Computed values

## ScTaO4 (space group I-4m2), F_{O} (next to 1 Sc and 2 Ta), 12.5% F
r2SCAN results
remark: doubtful: the cells may be in different spin or electronic states, so their differences needn't come from the stated change
theoretical widest gap near the Fermi level: 3.479 eV

## ZrTe2 (space group P-3m1), atomically thin sheet, 2 layers
WC results
work function: 4.98 eV

## CaSb2 (space group Cmcm), (100) surface, 4.6 Å film
PBE results
remark: doubtful: it includes the strain energy of another functional's geometry
surface energy: 0.50 J/m²

## Bi3SbSe3Te3 (space group Cm)
PBEsol results
remark: doubtful: it includes the strain energy of another functional's geometry
energy of mixing from Sb4Se3Te3 and Bi4Se3Te3 in the C2/m structure: -0.171 meV/atom

## LiNiP (space group P4/nmm), (100) surface, 9.3 Å film
PBE results
density of states within about 0.2 eV of the Fermi level: 0.637 states/eV per atom

## chalcopyrite-type ZnSnP2, (110) surface, 7.9 Å film
HSE06@PBE results
electron affinity: 4.28 eV
measured: ZnSnP2 (chalcopyrite, I-42d): electron affinity = 4.25 eV

## Ag5CuSn2 (space group Pm), Li_{Ag} (site 1 of 5), 1 in 20
SevenNet-l3i5 (machine-learned potential) results
substitution energy: -0.84 eV

## Ga3Te4 (space group Fd-3m)
revPBE results
density of states within about 0.4 eV of the Fermi level: 0.307 states/eV per atom